First-principles data

DFT-LDA gives CaGaAlSe4 (Cmcm) a volume of 25.1 Å3/atom.
r2SCAN+rVV10 gives CsCl-type CoSi (sheared by +6.75% between the [001] and [110] axes) an electronic DOS in a window of about ±0.2 eV centered on the Fermi energy of 0.568 states/eV per atom, an average vF of 2.341 10⁵ m/s, a spin polarization near the Fermi level of -68.72 %, a largest on-site spin moment of 0.929 μ_B, an elastic strain energy of 15.80 meV per atom and a shear stress of 7.210 GPa.
HSE06 hybrid DFT gives VSi2C3 (P3m1) a softest optical mode frequency at q = 0 (negative if unstable) of 124.5 cm-1.
N12 gives rock-salt CaO (ε_biax = +0.8% in the (111) plane) an elastic strain energy of 1.076 meV per atom and a half-trace of the in-plane stress tensor (compression negative) of 1.942 GPa.
HSE06 hybrid DFT gives Sr2CaZn2P4 (C2/m) a mh* (harmonic average over directions) of 0.352 m_0 and a mixing enthalpy with respect to C2/m Sr3Zn2P4 and C2/m Ca3Zn2P4 of -10.63 meV per atom.
HSE06 hybrid DFT gives YZnAs (P-6m2) a theoretical E_gap of 0.00 eV.
PET-MAD-S 1.6 (machine-learned potential) gives VRh2Ga (P4/mmm) an elastic modulus C44 of 101.4 GPa, a ν_VRH of 0.320, a vL (polycrystal) of 5.585 km s⁻¹, an aggregate shear-wave velocity VS of 2.873 km s⁻¹ and a Debye characteristic temperature from elastic data of 401.7 K.
PET-MAD-S 1.6 (machine-learned potential) predicts that chalcopyrite LiGaSe2 (remark: without LO-TO splitting) has a highest phonon wavenumber at q = 0 (without LO–TO splitting) of 339 cm-1.
SevenNet-l3i5 (machine-learned potential) predicts that BaCuAlSi2 (I-4m2) (+1.6% strain along [001], no Poisson relaxation) has a softest optical mode frequency at q = 0 (negative if unstable) of 56.09 cm-1.
r2SCAN meta-GGA predicts that ordered Mg0.25Zn0.75S0.25Te0.25Se0.5 (Pmm2) has an average distance from Te to its 4 nearest neighbors of 2.684 angstrom.
r2SCAN meta-GGA gives ordered Hg0.2Zn0.8Te (Imm2) an E_f of -0.48 eV atom⁻¹.
HSEsol gives CaCo2Si2 (I4/mmm) (fixed CaAg2Si2 cell) an electronic DOS in a window of about ±0.2 eV centered on the Fermi energy of 0.361 states/eV per atom, a spin polarization near the Fermi level of 2.72 % and a largest on-site spin moment of 1.003 μ_B.
MACE-MPA-0 (machine-learned potential) predicts that CaNiPt2Al2 (Cmmm) has a bulk elastic modulus of 114 GPa.
GGA-PBEsol predicts that BaSnS2 (P21/m) has a bulk elastic modulus of 35 GPa.
GGA-PBEsol predicts that cubic CeO2 (ε_biax = +1% in the (111) plane) has an elastic strain energy of 1.758 meV per atom and a half-trace of the in-plane stress tensor (compression negative) of 2.403 GPa.
HSE06 hybrid DFT gives TaRuAs (F-43m) (fixed VRuAs cell) a theoretical E_gap of 1.20 eV.